Within DFT-PBEsol, a substitutional Fe impurity in cubic Ir [Fm-3m] is found to have a local magnetic moment of the Fe defect atom along the cell's of 2.38 μB.